First-principles data

With r2SCAN meta-GGA, we obtain for La2NiCu2 (C2/m, monoclinic) a Cu 3d orbital occupancy per atom of 9.7 and a centre of gravity of the occupied Cu 3d states with respect to the Fermi energy of -3.24 eV.
Calculations on Sc3RuAl3Ge2 (P-62m) with r2SCAN meta-GGA yield a Ge 4s orbital occupancy per atom of 1.3, a centre of gravity of the occupied Ge 4s states with respect to the Fermi energy of -9.22 eV, a Ge 4p orbital occupancy per atom of 3.3 and a centre of gravity of the occupied Ge 4p states with respect to the Fermi energy of -3.16 eV.